{"compound": "C(CH3)CH2CH2CH2CH2 ring adsorbed on Pt(111)", "method": "RPBE//rev-vdW-DF2", "remark": "the same calculation in rev-vdW-DF2 missed its lab check", "formation energy (against CH4(g) and H2(g)) [eV]": 5.95}
{"compound": "4H-SiC", "system": "V_C-Al_Si pair, 4H polytype, charge +1, on the C site with 4 Si at 1.89 Å and the Si site with 4 C at 1.88 to 1.89 Å", "method": "r2SCAN meta-GGA", "remark": "such values missed their lab check; the frozen core may make Si's shifts 10 to 20% too large", "initial-state Si 2p binding-energy shift from the perfect crystal (mean over 3 atoms 2.5 Å from the defect's centre) [eV]": 1.04, "initial-state Si 2p binding-energy shift from the perfect crystal (mean over 3 atoms 3.8 Å from the defect's centre) [eV]": 0.22}
{"compound": "dissociative electron ionisation of an isolated InCl3 molecule into InCl2⁺, atomic chlorine and 2 outgoing electrons", "method": "B2GP-PLYP-D3(BJ)//ωB97X-D3(BJ)", "remark": "not checked against measurements", "thermochemical threshold energy at 0 K [eV]": 11.72}
{"compound": "CH3F on the Si-terminated (021) facet of TiSi2 in the C49 structure (axis convention a < c < b)", "method": "optB88-vdW//rev-vdW-DF2", "remark": "the same calculation in rev-vdW-DF2 missed its lab check", "adsorption energy (negative if bound) [eV]": -0.24, "formation energy (against CH4(g), HF(g) and H2(g)) [eV]": 0.84}
{"compound": "amorphous Ga-Zn oxide (Ga:Zn = 5:1)", "system": "Ga atom (bonded to 5 O at 1.84 to 2.08 Å), defect-free, quenched sample 2", "method": "r2SCAN meta-GGA", "remark": "such values missed their lab check; a learned potential made the glass", "quadrupole coupling C_Q of ⁷¹Ga [MHz]": -24.2, "field-gradient asymmetry η": 0.26}
{"compound": "pristine GaAs(001) c(4×4)β", "system": "reaction SiH4(g) → SiH3* + H* (dissociative adsorption) at the two atoms of one dimer (bare As and bare As), the dimer is the middle one of its block, 1.28 nm² cell", "method": "r2SCAN+rVV10", "remark": "not checked against measurements; other bonds change too", "reaction energy (from the separated reactants to the product) [eV]": 0.67}
{"compound": "amorphous In-Ga oxide (In:Ga = 1:2)", "system": "O atom (bonded to 1 In and 2 Ga; 3.88 Å from the defect) at an O vacancy (charge +2; the missing O was bonded to 2 In and 1 Ga; nearest metals Ga at 2.1 Å, In at 2.4 Å, In at 2.7 Å, Ga at 3.0 Å and Ga at 3.4 Å)", "method": "HSE06 on r2SCAN geometries", "remark": "such values missed their lab check; a learned potential made the glass", "quadrupole coupling C_Q of ¹⁷O [MHz]": -5.97}
{"compound": "rutile-structured TiO2 with Ti-site Sn substitution (1 in 8 f.u.)", "system": "(101) film clamped to the lattice of SnO2, space group P1", "method": "r2SCAN+rVV10", "remark": "not checked against measurements; for one orientation of the dopants", "strain energy relative to the stress-free cell [meV per formula unit]": 84.3, "mean in-plane stress (positive if tensile) [GPa]": 9.8, "strain imposed on the film's plane through the basal lattice constant (positive if tensile) [%]": 2.98, "strain imposed on the film's plane through lattice constant c (positive if tensile) [%]": 7.32}
{"compound": "an isolated pair of neutral Ni and Ge atoms", "system": "lowest electronic state found, relative to the separate atoms", "method": "scalar-relativistic MP2", "remark": "not checked against measurements", "interaction energy (0.25 Å apart) [eV]": 9280.3, "interaction energy (0.7 Å apart) [eV]": 452.8, "interaction energy (0.8 Å apart) [eV]": 268.3, "interaction energy (0.9 Å apart) [eV]": 161.1, "interaction energy (1.1 Å apart) [eV]": 54.78, "interaction energy (1.2 Å apart) [eV]": 31.60}
{"compound": "Br2 on unpassivated, bare Co(0001)", "system": "coverage 1.19 per nm², reacted: split into 2 × Br (on Co), 1 Br-Br bond opened", "method": "rev-vdW-DF2", "shortest bond from adsorbate Br to surface Co [Å]": 2.47}
{"compound": "α-cristobalite SiO2(101) surface with a single-silanol density of 4.9 nm⁻²", "system": "reaction O-Hf(C5H5)(NMe2)2* → O-Hf(C5H5)(NMeCH2)* + HNMe2 (hydrogen transfer between ligands; following O-H* + HfCp(NMe2)3 → O-Hf(C5H5)(NMe2)2* + HNMe2; the grafted Hf is bonded to one O of the surface), 1.63 nm² cell", "method": "transition-state theory on RPBE//r2SCAN+rVV10", "remark": "not checked against measurements", "log10 of the rate constant of crossing the barrier in s⁻¹ (100 °C)": -5.7, "log10 of the rate constant of crossing the barrier in s⁻¹ (200 °C)": -1.8, "log10 of the rate constant of crossing the barrier in s⁻¹ (300 °C)": 0.8, "log10 of the rate constant of crossing the barrier in s⁻¹ (400 °C)": 2.6}
{"compound": "CH3C(O)CHCCHCH* + O* → CH3C(O)CHCCHC* + OH* step on the (111) surface of Ir", "method": "RPBE//rev-vdW-DF2", "activation barrier from the separately adsorbed reactants [eV]": 1.33}
{"compound": "bare W(110) slab", "system": "reaction Hf(NMe2)4 → C8H23HfN4* + H* (by C-H scission; Hf(NMe2)4 = tetrakis(dimethylamido)hafnium) at a full inhibitor layer of 2,2,6,6-tetramethyl-3,5-heptanedione (enol) (bound by Hthd → C11H19O2* + ½ H2; 1.3 per nm²), 1.48 nm² cell, gas at 10 Pa", "method": "transition-state theory on r2SCAN+rVV10", "remark": "not checked against measurements; with estimated vibrations", "Arrhenius activation energy of the reaction from the adsorbed state (250 °C) [eV]": 0.94, "log10 of the prefactor of the reaction from the adsorbed state in s⁻¹ (250 °C)": 8.5, "log10 of the rate constant of the reaction from the adsorbed state in s⁻¹ (250 °C)": -0.5, "log10 of the reaction probability per collision (250 °C)": -11.8}
{"compound": "gaseous trimethoxyborane (B(OMe)3)", "system": "O atom (bonded to B and C; one of 3 alike), isolated molecule", "method": "HSE06 ΔSCF on r2SCAN+rVV10 geometries", "core-level O 1s binding energy (from the vacuum level, calibrated to one measured line) [eV]": 538.33, "core-level O 1s binding-energy shift (relative to O bonded to 2 H in gaseous H2O) [eV]": -1.57}
{"compound": "HCO* dissociation to CO* and H* on Mo/Si-terminated t-MoSi2(110)", "method": "optB88-vdW//rev-vdW-DF2", "remark": "the same calculation in rev-vdW-DF2 missed its lab check", "activation barrier from the adsorbed reactant [eV]": 1.05}
{"compound": "amorphous mixed oxide of indium, gallium and zinc in the atomic proportions 1:3:6", "system": "nearest metal to an H on metal at an O vacancy holding two H (charge +2)", "method": "r2SCAN ΔSCF", "remark": "not checked against measurements; a learned potential made the glass; without the cell's charged background, about 0.2 eV higher per unit of positive charge; some sites aren't minima in HSE06; some sites include a lasting rearrangement of the glass", "core-level Ga 2p binding-energy shift (relative to its element's mean in the defect-free film, mean over 4 sites where that is Ga) [eV]": 0.40, "core-level Ga 2p binding-energy shift (relative to its element's mean in the defect-free film, lowest of 4 sites where that is Ga) [eV]": 0.13, "core-level Ga 2p binding-energy shift (relative to its element's mean in the defect-free film, highest of 4 sites where that is Ga) [eV]": 0.67}